Calculated properties

We ran rVV10 on a 2D sheet of Bi3Sb5S6Se6 and found that its enthalpy of mixing from the two-dimensional end members Bi4S3Se3 and Sb4S3Se3 of the same structure type is -5.450 meV per atom.